We ran r2SCAN meta-GGA on a dilute Cr solute in β-W and found that its heat of solution of Cr on W's site is 0.57 eV, its heat of solution of Cr on W's site at saturation is 0.57 eV and its change of volume by one atom of Cr on W's site is -4.3 Å³.